Simulation summary

PBEsol+DMFT run on MgTaRu2 in Fm-3m finished: largest long-lived d-shell local moment in the paramagnetic state = 0.073 Bohr magnetons, largest instantaneous d-shell moment m_inst = 1.419 Bohr magnetons, quasiparticle mass enhancement = 1.099
PET-MAD-S 1.6 (machine-learned potential) run on Ca6Se3O2 in C2/m, +1% biaxial strain in the (001) plane finished: lowest Γ-point phonon frequency excluding acoustic modes (imaginary reported as negative) = 70.85 cm^-1
SevenNet-0 (machine-learned potential) run on YV2Ge2 in I4/mmm finished: volume per atom = 17.6 A^3/atom
DFT-r2SCAN run on FrLiHgTe2 in I-4m2 (remark: doubtful: two programs disagree under PBEsol) finished: maximum phonon frequency at Γ (simulation cell) = 265.7 cm^-1
DFT-HSE06 run on TaNi4Ga in F-43m finished: calculated band gap = 0.00 eV
PET-OMAD-S (machine-learned potential) run on CrB-type NbB in Cmcm, +1.5% shear strain between [001] and [010] finished: lowest Γ-point phonon frequency excluding acoustic modes (imaginary reported as negative) = 199.9 cm^-1
DFT-HSE06 run on TiAg3Se4 in P-43m (remark: doubtful: it includes the strain energy of another functional's geometry) finished: heat of formation = -0.54 eV per atom
DFT-HSE06 run on ordered AgIn0.5Ga0.5Se2 in I-4 finished: lattice parameter along the a axis = 6.094 Å, unit-cell parameter c = 11.49 Å, D_calc = 5.571 g/cm^3, average distance from each atom to its closest neighbor = 2.510 Å
r2SCAN+D3(BJ)-ATM run on In2GaAl2Sb5 in R3m (remark: doubtful: the gap is so narrow that the bands may be inverted) finished: hole eff. mass (directional harmonic avg.) = 0.089 m_0
DFT-r2SCAN run on GaN in R3m, -0.8% biaxial strain in the (0001) plane finished: static dielectric constant ε_0 = 9.7 [measured: unstrained GaN (P63mc): static permittivity 9 (300 K)]
DFT-PBEsol run on Cd3Be2S4Se in R3m finished: volume per atom = 20.8 A^3/atom
DFT-HSE06 run on Pt3CdO6 in Cmmm, on the lattice of Pt3ZnO6 finished: calculated band gap = 1.35 eV